DFT results

With HSE, we obtain for Nb3Si5C8 in P3m1 (at 8 GPa) a theoretical band-gap energy of 0.00 eV.
Calculations on triclinic Br₂₂C₁₀ in P-1, no. 2 with PBEsol+D3 yield a theoretical band-gap energy of 0.00 eV.
With GW (G₀W₀@r2SCAN), we obtain for orthorhombic ordered Mg₀.₅Zn₀.₅GaAlO₄ in Imm2, no. 44 a theoretical band-gap energy of 6.08 eV.
Calculations on monoclinic BeP₂ in P2₁/c, no. 14 (at 5 GPa) with r²SCAN yield a theoretical band-gap energy of 1.18 eV.
With HSE, we obtain for triclinic AlGa₄NP₄ in P1, no. 1 (-0.8% biaxial strain in the (001) plane) a theoretical band-gap energy of 2.31 eV.
With LAK, we obtain for rhombohedral Al₂N₅Sc₂Y in R3m, no. 160 a theoretical band-gap energy of 0.77 eV.
Calculations on rhombohedral CHf₆Sb in R-3, no. 148 with HISS yield a theoretical band-gap energy of 0.00 eV.
With PBEsol+SOC, we obtain for hexagonal Mn₂Pu in P6₃/mmc, no. 194 (remark: doubtful) a theoretical band-gap energy of 0.00 eV.
Calculations on Mn16SnGe in C2/m (+1.2% uniaxial strain along [010]) with GGA-PBEsol yield a theoretical band-gap energy of 0.00 eV.
With GGA-PBEsol, we obtain for NbVO5 in P4/nmm a theoretical band-gap energy of 1.69 eV.
Calculations on orthorhombic Au₆LuY in Pmm2, no. 25 (+1.5% uniaxial strain along [001], other dimensions held) with r2SCAN+SOC yield a theoretical band-gap energy of 0.00 eV.
Calculations on monoclinic AgAuMo₁₆ in C2/m, no. 12 (-1.6% uniaxial strain along [100]) with HSE yield a theoretical band-gap energy of 0.00 eV.
With OFR2, we obtain for InAl3As2P2 in P3m1 (-1% uniaxial strain along [11-20]) a theoretical band-gap energy of 1.55 eV.
With GGA-PBEsol, we obtain for monoclinic ordered MgCu₂Si₀.₅Ge₀.₅S₃Se in Cm, no. 8 a theoretical band-gap energy of 0.86 eV.
Calculations on trigonal MgPbS₂ in P3m1, no. 156 (at 4 GPa) with HSE06@PBE yield a theoretical band-gap energy of 1.60 eV.
With HSE, we obtain for HfTiNi in Pnma a theoretical band-gap energy of 0.00 eV.